Computed values

Task: estimate the r2SCAN+rVV10 result for a shorted capacitor of polar (Pca21) Hf0.5Zr0.5O2 (001) between Mo(110) electrodes (8 cation planes thick, ordered alloy, at -2% biaxial strain, bcc Mo strained to fit the film, abrupt single-domain model, polarization counted from cubic fluorite, planes counted from the interface that the polarization points away from) (remark: not checked against measurements).
Answer: average Bader charge of the cations in cation plane 7 2.66 e and average Bader charge of the cations in cation plane 8 2.29 e

Q: What does r2SCAN+rVV10 give for a shorted capacitor of tetragonal (P4mm) BaTiO3 (001) between Ir(001) electrodes (17 cation planes thick, ending in TiO2, fcc Ir strained to fit the film, abrupt single-domain model, planes counted from the interface that the polarization points away from) (remark: not checked against measurements)?
A: The average Bader charge of the cations in cation plane 7 is 2.30 e, the average Bader charge of the cations in cation plane 8 is 1.56 e, the average Bader charge of the cations in cation plane 9 is 2.30 e, the average Bader charge of the cations in cation plane 10 is 1.56 e, the average Bader charge of the cations in cation plane 11 is 2.30 e and the average Bader charge of the cations in cation plane 12 is 1.56 e.

Q: What does r2SCAN+rVV10 give for a wurtzite GaN(0001) film sandwiched between Ta-terminated TaC(111) electrodes under short-circuit conditions (8 cation planes thick, rock-salt TaC strained to fit the film, single domain, planes counted from the interface that the polarization points away from) (remark: not checked against measurements; an interface reacted)?
A: The average Bader charge of the cations in cation plane 7 is 1.35 e and the average Bader charge of the cations in cation plane 8 is 0.27 e.

Task: estimate the r2SCAN+rVV10 result for a shorted capacitor of wurtzite Al0.67Sc0.33N (0001) between Ti-ended TiN(111) electrodes (8 cation planes thick, ordered alloy with zigzag chains of the rarer cation, at -2% biaxial strain, rock-salt TiN strained to fit the film, abrupt single-domain model, planes counted from the interface that the polarization points away from) (remark: not checked against measurements; the electrode is strained by up to 7.5%).
Answer: average Bader charge of the cations in cation plane 7 2.22 e and average Bader charge of the cations in cation plane 8 1.77 e

Task: estimate the r2SCAN+rVV10 result for a polar Pca2_1 Hf0.5Zr0.5O2(001) slab between the Ti faces of two TiN(111) electrodes shorted together (8 cation planes thick, ordered alloy, rock-salt TiN strained to fit the film, abrupt single-domain model, polarization counted from cubic fluorite, polarized from bottom to top, with one O vacancy between cation planes 4 and 5 from the bottom, on a site that is threefold in the bulk, one per 79 Å², neutral cell, planes counted from the interface that the polarization points away from) (remark: not checked against measurements; the film became distorted at an interface).
Answer: average Bader charge of the cations in cation plane 7 2.54 e and average Bader charge of the cations in cation plane 8 1.96 e

Q: What does r2SCAN+rVV10 give for a tetragonal BaTiO3(001) film (space group P4mm) between two short-circuited SrO-terminated SrRuO3(001) electrodes (17 cation planes thick, ending in TiO2, cubic perovskite SrRuO3 strained to fit the film, abrupt single-domain model, with Al in place of all the outermost cations at its top interface, polarized toward the top interface, reached by spontaneous reversal from the opposite polarity, planes counted from the interface that the polarization points away from) (remark: not checked against measurements)?
A: The average Bader charge of the cations in cation plane 7 is 2.29 e, the average Bader charge of the cations in cation plane 8 is 1.56 e, the average Bader charge of the cations in cation plane 9 is 2.29 e, the average Bader charge of the cations in cation plane 10 is 1.56 e, the average Bader charge of the cations in cation plane 11 is 2.29 e and the average Bader charge of the cations in cation plane 12 is 1.56 e.

Task: estimate the r2SCAN+rVV10 result for a w-Al0.67Sc0.33N(0001) capacitor (Mo(110) electrodes, shorted, V = 0) (10 cation planes thick, ordered alloy with zigzag chains of the rarer cation, bcc Mo strained to fit the film, abrupt single-domain model, planes counted from the interface that the polarization points away from) (remark: not checked against measurements).
Answer: average Bader charge of the cations in cation plane 7 2.23 e, average Bader charge of the cations in cation plane 8 2.23 e, average Bader charge of the cations in cation plane 9 2.22 e and average Bader charge of the cations in cation plane 10 2.04 e

Q: What does r2SCAN+rVV10 give for a shorted capacitor of wurtzite AlN (0001) between Ni(111) electrodes (8 cation planes thick, fcc Ni strained to fit the film, abrupt single-domain model, planes counted from the interface that the polarization points away from) (remark: not checked against measurements)?
A: The average Bader charge of the cations in cation plane 7 is 2.40 e and the average Bader charge of the cations in cation plane 8 is 2.31 e.

Task: estimate the r2SCAN+rVV10 result for a shorted capacitor of wurtzite Al0.67Sc0.33N (0001) on Ti-ended TiN(111) and under Ru(0001) (8 cation planes thick, ordered alloy with zigzag chains of the rarer cation, rock-salt TiN and hcp Ru strained to fit the film, abrupt single-domain model, polarized toward the top interface, planes counted from the interface that the polarization points away from) (remark: not checked against measurements; the bottom electrode is strained by up to 5.6%).
Answer: average Bader charge of the cations in cation plane 7 2.23 e and average Bader charge of the cations in cation plane 8 2.10 e

Q: What does r2SCAN+rVV10 give for a shorted capacitor of polar (Pca21) Hf0.5Zr0.5O2 (001) between Ta-ended TaN(111) electrodes (8 cation planes thick, ordered alloy, rock-salt TaN strained to fit the film, abrupt single-domain model, polarization counted from cubic fluorite, planes counted from the interface that the polarization points away from) (remark: not checked against measurements; an electrode reconstructed)?
A: The average Bader charge of the cations in cation plane 7 is 2.66 e and the average Bader charge of the cations in cation plane 8 is 2.16 e.

Q: What does r2SCAN+rVV10 give for a ferroelectric o-phase (Pca21) Hf0.5Zr0.5O2 (001) layer between two grounded W (110) contacts (8 cation planes thick, ordered alloy, bcc W strained to fit the film, single domain, polarization counted from cubic fluorite, with Si in place of all the outermost cations at its top interface, polarized toward the top interface, planes counted from the interface that the polarization points away from) (remark: not checked against measurements)?
A: The average Bader charge of the cations in cation plane 7 is 2.67 e and the average Bader charge of the cations in cation plane 8 is 2.18 e.

Task: estimate the r2SCAN+rVV10 result for the short-circuited Pt/PbTiO3/Pt heterostructure (tetragonal P4mm film, all layers (001)-oriented) (16 cation planes thick, ending in TiO2 below and PbO above, fcc Pt strained to fit the film, abrupt single-domain model, polarized toward the top interface, planes counted from the interface that the polarization points away from) (remark: not checked against measurements).
Answer: average Bader charge of the cations in cation plane 7 2.28 e, average Bader charge of the cations in cation plane 8 1.43 e, average Bader charge of the cations in cation plane 9 2.28 e, average Bader charge of the cations in cation plane 10 1.43 e, average Bader charge of the cations in cation plane 11 2.28 e and average Bader charge of the cations in cation plane 12 1.43 e

Q: What does r2SCAN+rVV10 give for a shorted capacitor of polar (Pca21) Hf0.5Zr0.5O2 (001) between Hf(0001) electrodes (8 cation planes thick, ordered alloy, hcp Hf strained to fit the film, abrupt single-domain model, polarization counted from cubic fluorite, planes counted from the interface that the polarization points away from) (remark: not checked against measurements; the electrode is strained by up to 5.1%)?
A: The average Bader charge of the cations in cation plane 7 is 2.66 e and the average Bader charge of the cations in cation plane 8 is 2.06 e.

Task: estimate the r2SCAN+rVV10 result for a shorted capacitor of polar (Pca21) ZrO2 (001) between WSi2(110) electrodes (8 cation planes thick, tetragonal WSi2 strained to fit the film, abrupt single-domain model, polarization counted from cubic fluorite, planes counted from the interface that the polarization points away from) (remark: not checked against measurements; the electrode is strained by up to 7.2%).
Answer: average Bader charge of the cations in cation plane 7 2.68 e and average Bader charge of the cations in cation plane 8 2.39 e

Q: What does r2SCAN+rVV10 give for a polar o-phase (Pca21) HfO2 (001) layer between two grounded Si-terminated CoSi2 (001) contacts (8 cation planes thick, fluorite-type CoSi2 strained to fit the film, abrupt single-domain model, polarization counted from cubic fluorite, planes counted from the interface that the polarization points away from) (remark: not checked against measurements; the electrode is strained by up to 5.6%)?
A: The average Bader charge of the cations in cation plane 7 is 2.65 e and the average Bader charge of the cations in cation plane 8 is 2.31 e.

Task: estimate the r2SCAN+rVV10 result for a shorted capacitor of tetragonal (P4mm) PbTiO3 (001) between SrO-ended SrIrO3(001) electrodes (17 cation planes thick, ending in TiO2, cubic perovskite SrIrO3 strained to fit the film, abrupt single-domain model, planes counted from the interface that the polarization points away from) (remark: not checked against measurements).
Answer: average Bader charge of the cations in cation plane 7 2.31 e, average Bader charge of the cations in cation plane 8 1.44 e, average Bader charge of the cations in cation plane 9 2.31 e, average Bader charge of the cations in cation plane 10 1.44 e, average Bader charge of the cations in cation plane 11 2.31 e and average Bader charge of the cations in cation plane 12 1.44 e

Q: What does r2SCAN+rVV10 give for the short-circuited V/KNbO3/V heterostructure (tetragonal P4mm film, all layers (001)-oriented) (17 cation planes thick, ending in NbO2, bcc V strained to fit the film, abrupt single-domain model, planes counted from the interface that the polarization points away from) (remark: not checked against measurements; the electrode is strained by up to 5.8%)?
A: The average Bader charge of the cations in cation plane 7 is 2.86 e, the average Bader charge of the cations in cation plane 8 is 0.83 e, the average Bader charge of the cations in cation plane 9 is 2.86 e, the average Bader charge of the cations in cation plane 10 is 0.83 e, the average Bader charge of the cations in cation plane 11 is 2.86 e and the average Bader charge of the cations in cation plane 12 is 0.83 e.

Task: estimate the r2SCAN+rVV10 result for a tetragonal PbTiO3(001) film (space group P4mm) between two short-circuited SrO-terminated SrRuO3(001) electrodes (9 cation planes thick, ending in TiO2, cubic perovskite SrRuO3 strained to fit the film, abrupt single-domain model, polarity named as it started, planes counted from the interface that the polarization points away from) (remark: not checked against measurements; the film lost most of its polarization as it relaxed).
Answer: average Bader charge of the cations in cation plane 7 2.33 e, average Bader charge of the cations in cation plane 8 1.44 e and average Bader charge of the cations in cation plane 9 2.32 e

Q: What does r2SCAN+rVV10 give for a shorted capacitor of wurtzite GaN (0001) between RhAl(110) electrodes (8 cation planes thick, CsCl-type RhAl strained to fit the film, abrupt single-domain model, planes counted from the interface that the polarization points away from) (remark: not checked against measurements; the electrode is strained by up to 7.4%)?
A: The average Bader charge of the cations in cation plane 7 is 1.61 e and the average Bader charge of the cations in cation plane 8 is 1.30 e.

Task: estimate the r2SCAN+rVV10 result for a wurtzite AlN(0001) film sandwiched between Ti-terminated TiN(111) electrodes under short-circuit conditions (monodomain film of 12 cation layers, rocksalt TiN electrodes strained to the film lattice, sharp interfaces, layer index increasing along P) (remark: not checked against measurements).
Answer: average Bader charge of the cations in cation plane 7 2.40 e, average Bader charge of the cations in cation plane 8 2.40 e, average Bader charge of the cations in cation plane 9 2.40 e, average Bader charge of the cations in cation plane 10 2.40 e, average Bader charge of the cations in cation plane 11 2.40 e and average Bader charge of the cations in cation plane 12 1.46 e

Task: estimate the r2SCAN+rVV10 result for a shorted capacitor of tetragonal (P4mm) KNbO3 (001) between Pt(001) electrodes (17 cation planes thick, ending in NbO2, fcc Pt strained to fit the film, abrupt single-domain model, planes counted from the interface that the polarization points away from) (remark: not checked against measurements).
Answer: average Bader charge of the cations in cation plane 7 2.86 e, average Bader charge of the cations in cation plane 8 0.83 e, average Bader charge of the cations in cation plane 9 2.86 e, average Bader charge of the cations in cation plane 10 0.83 e, average Bader charge of the cations in cation plane 11 2.86 e and average Bader charge of the cations in cation plane 12 0.83 e

Task: estimate the r2SCAN+rVV10 result for a ferroelectric o-phase (Pca21) HfO2 (001) layer between two grounded Nb (110) contacts (8 cation planes thick, bcc Nb strained to fit the film, abrupt single-domain model, polarization counted from cubic fluorite, planes counted from the interface that the polarization points away from) (remark: not checked against measurements).
Answer: average Bader charge of the cations in cation plane 7 2.65 e and average Bader charge of the cations in cation plane 8 2.21 e

Q: What does r2SCAN+rVV10 give for a shorted capacitor of wurtzite Al0.67Sc0.33N (0001) on Pt(111) and under Ti-ended TiN(111) (8 cation planes thick, ordered alloy with zigzag chains of the rarer cation, fcc Pt and rock-salt TiN strained to fit the film, abrupt single-domain model, polarized toward the top interface, planes counted from the interface that the polarization points away from) (remark: not checked against measurements; the top electrode is strained by up to 5.6%)?
A: The average Bader charge of the cations in cation plane 7 is 2.23 e and the average Bader charge of the cations in cation plane 8 is 1.76 e.

Task: estimate the r2SCAN+rVV10 result for a w-Al0.67Sc0.33N(0001) capacitor (Pt(111) electrodes, shorted, V = 0) (single-domain ordered alloy film of 8 cation planes, less abundant cation in zigzag chains, atomically sharp contacts to fcc platinum strained to the film, first plane at the interface P points away from) (remark: not checked against measurements).
Answer: average Bader charge of the cations in cation plane 7 2.23 e and average Bader charge of the cations in cation plane 8 2.19 e